At the rev-vdW-DF2 level, β-TeO2 (space group Pbca) (-1.6% uniaxial strain along [001]) shows a strain energy of 0.446 meV per atom and a uniaxial normal stress (compression negative) of -0.477 GPa.

According to r²SCAN0, hafnium germanate (HfGeO4) (space group I41/a) has a calculated minimum vertical band gap of 7.519 eV and a median optical excitation energy of 12.91 eV.

According to TM, barium strontium ruthenium oxide (Ba2SrRuO6) (space group R-3) has an electronic density of states near the Fermi level (within about 0.2 eV) of 0.534 states/eV per atom, a spin polarisation near the Fermi level of 99.33 % and a highest spin moment of any atom of 1.308 Bohr magnetons.

At the rev-vdW-DF2 level, indium zirconium chloride (In2ZrCl6) (space group P-31m) (pressurized to 3 GPa) shows a V/N of 27.1 A^3/atom.